First-principles data

formula	case	functional	remark	result
Co(PF2)(a) → Co(a) + PF2(a) on the CoAl(110) surface terminated by both Al and Co	-	r²SCAN+rVV10//rev-vdW-DF2	the same calculation in rev-vdW-DF2 missed its lab check; the energy of spin polarization is rev-vdW-DF2's; may be too high, as its change with spin is borrowed; the slab's lower magnetic state isn't used	activation barrier from the adsorbed reactant 0.24 eV
elementary step *PO → *O + *P on the Al-terminated (110) surface of Al3Ta	-	rev-vdW-DF2	this method missed its lab check; the saddle is mainly another motion than the bond's breaking	activation barrier from the adsorbed reactant 0.15 eV
OSiO* → SiO* + O* on Mo(110)	-	RPBE//rev-vdW-DF2	-	activation barrier from the adsorbed reactant 0.10 eV
chlorine transfer from adsorbed MoO2Cl2 to the Si-terminated (10-11) surface of hexagonal MoSi2 to form adsorbed MoO2Cl	-	r²SCAN+rVV10//rev-vdW-DF2	the same calculation in rev-vdW-DF2 missed its lab check	activation barrier from the adsorbed reactant 0.15 eV; energy of the transition state relative to the gas-phase reactant -3.65 eV
the reaction CH2NH* → CH2N* + H* on N-terminated ε-TaN(10-11)	-	RPBE//rev-vdW-DF2	-	activation barrier from the adsorbed reactant 1.50 eV; energy of the transition state relative to the gas-phase reactant -0.95 eV
Al(CH3)I2* → Al(CH3)I* + I* step on the Al-terminated γ-TiAl(110) slab	-	optB88-vdW//rev-vdW-DF2	the same calculation in rev-vdW-DF2 missed its lab check	activation barrier from the adsorbed reactant 0.02 eV; energy of the transition state relative to the gas-phase reactant -1.89 eV
decomposition of adsorbed cyclo[CH2CH2CHCHCH] to adsorbed cyclopentadiene and adsorbed H on Co(0001)	-	optB88-vdW//rev-vdW-DF2	the same calculation in rev-vdW-DF2 missed its lab check	activation barrier from the adsorbed reactant 0.36 eV
the reaction MoCp(NH)* → Mo(NH)* + (Cp)* on Mo/N-terminated β-Mo2N(001)	-	rev-vdW-DF2	this method missed its lab check; the saddle has no imaginary mode on a rigid slab; close to its periodic image, so may depend on the cell's size; a much lower path may exist; DFT didn't follow the whole path	activation barrier from the adsorbed reactant 1.78 eV
formation of cyclo[CCCCHCH]* and CHC* from cyclo[C(CHC)CCCHCH]* on the Ru(10-15) facet	-	rev-vdW-DF2	this method missed its lab check	activation barrier from the adsorbed reactant 1.14 eV
*SiHCl2 → *SiCl2 + *H on TaSi2(10-12) (Si-terminated)	-	r²SCAN+rVV10//rev-vdW-DF2	the same calculation in rev-vdW-DF2 missed its lab check	activation barrier from the adsorbed reactant 0.27 eV
the reaction Al(C2H5)Br* → AlBr* + C2H5* on Al-terminated Al3Ti(110)	-	optB88-vdW//rev-vdW-DF2	the same calculation in rev-vdW-DF2 missed its lab check; the top lies below the separated reactants or products	activation barrier from the adsorbed reactant 0.43 eV
C2H4(ads) → CH2CH(ads) + H(ads) on CoSi2(110) with mixed Co/Si termination	-	r²SCAN+rVV10//rev-vdW-DF2	the same calculation in rev-vdW-DF2 missed its lab check	activation barrier from the adsorbed reactant 0.89 eV; energy of the transition state relative to the gas-phase reactant -0.72 eV
the reaction RhCp(CO)2* → RhCp(CO)* + CO* on Rh(111) precovered with 12.7 H per nm²	1.57 nm² cell	r²SCAN+rVV10//rev-vdW-DF2	the same calculation in rev-vdW-DF2 missed its lab check on clean surfaces' barriers; the slab's lower magnetic state isn't used	activation barrier from the adsorbed reactant 0.11 eV; energy of the transition state relative to the gas-phase reactant -2.93 eV; energy of the transition state less that on the clean surface, both relative to the gas 0.67 eV
COH* → CO* + H* on Ir(111)	-	optB88-vdW//rev-vdW-DF2	the same calculation in rev-vdW-DF2 missed its lab check	activation barrier from the adsorbed reactant 1.11 eV
dissociation of adsorbed CH2NH2 into adsorbed CH2 and NH2 on Si-terminated ZrSi2(021) (lattice parameters c < a < b)	-	optB88-vdW//rev-vdW-DF2	the same calculation in rev-vdW-DF2 missed its lab check	activation barrier from the adsorbed reactant 1.59 eV
the reaction cyclo[C(CH2CH3)CH2CH2CH2CH]* → cyclo[C(CH2CH3)CH2CH2CHCH]* + H* on Ni/Si-terminated NiSi(111)	-	optB88-vdW//rev-vdW-DF2	the same calculation in rev-vdW-DF2 missed its lab check	activation barrier from the adsorbed reactant 1.25 eV; energy of the transition state relative to the gas-phase reactant -0.45 eV
reaction CN* → C* + N* on Si-terminated C54-TiSi2(111)	-	optB88-vdW//rev-vdW-DF2	the same calculation in rev-vdW-DF2 missed its lab check; the surface itself rearranges	activation barrier from the adsorbed reactant 0.98 eV
splitting of the OH adsorbate into hydrogen and oxygen adatoms on the silicon-terminated (011) face of PtSi (unit-cell edges b < a < c)	-	optB88-vdW//rev-vdW-DF2	the same calculation in rev-vdW-DF2 missed its lab check	activation barrier from the adsorbed reactant 1.56 eV
reaction Ni(CH2CHCH2)(Cp)* → Ni(cyclo[CCHCHCHCH])(CH2CHCH2)* + H* on Al/Ni-terminated NiAl(110) precovered with 3.2 I per nm²	0.94 nm² cell	optB88-vdW//rev-vdW-DF2	the same calculation in rev-vdW-DF2 missed its lab check on clean surfaces' barriers	activation barrier from the adsorbed reactant 1.01 eV; energy of the transition state relative to the gas-phase reactant 0.16 eV; energy of the transition state less that on the clean surface, both relative to the gas -0.04 eV
reaction Cu(CF3C(O)CC(CF3)O)(cod)* → Cu(cod)* + CF3C(O)CC(CF3)O* on Al-terminated θ-CuAl2(001)	cod: 1,5-cyclooctadiene	r²SCAN+rVV10//rev-vdW-DF2	the same calculation in rev-vdW-DF2 missed its lab check; the barrier may be far too high, as the path may not begin at the reactant's lowest pose	activation barrier from the adsorbed reactant 0.80 eV
CH3C(C)CCH2* → CH3CC* + CH2C* on Ru/Si-terminated RuSi(110) with the CsCl structure	-	optB88-vdW//rev-vdW-DF2	the same calculation in rev-vdW-DF2 missed its lab check	activation barrier from the adsorbed reactant 1.16 eV
CCHCHC* → CCHCC* + H* on W(110)	-	RPBE//rev-vdW-DF2	-	activation barrier from the adsorbed reactant 1.08 eV
decomposition of N2* to 2 N* on Si-terminated NiSi2(111)	-	optB88-vdW//rev-vdW-DF2	the same calculation in rev-vdW-DF2 missed its lab check; the surface itself rearranges; a much lower path may exist	activation barrier from the adsorbed reactant 2.58 eV; energy of the transition state relative to the gas-phase reactant 2.45 eV
reaction Ir(Me-amd)* → Ir* + Me-amd* on Al/Ir-terminated IrAl(110)	Me-amd: N,N'-dimethylacetamidinate	optB88-vdW//rev-vdW-DF2	the same calculation in rev-vdW-DF2 missed its lab check	activation barrier from the adsorbed reactant 0.45 eV
elementary step SiHN(C(CH3)(NCH3))(CH3)* → SiN(C(CH3)(NCH3))(CH3)* + H* on the nickel-terminated (100) surface of δ-Ni2Si (lattice parameters b < a < c)	-	r²SCAN+rVV10//rev-vdW-DF2	the same calculation in rev-vdW-DF2 missed its lab check; the surface itself rearranges	activation barrier from the adsorbed reactant 0.33 eV
dissociation of adsorbed SiH3F into SiH2F* and H* on Si-terminated t-WSi2(112) (tetragonal)	-	rev-vdW-DF2	this method missed its lab check	activation barrier from the adsorbed reactant 0.26 eV; energy of the transition state relative to the gas-phase reactant -0.02 eV
CHCHCCH* → CHCCHC* + H* on Cu(111)	-	r²SCAN+rVV10//rev-vdW-DF2	the same calculation in rev-vdW-DF2 missed its lab check	activation barrier from the adsorbed reactant 1.66 eV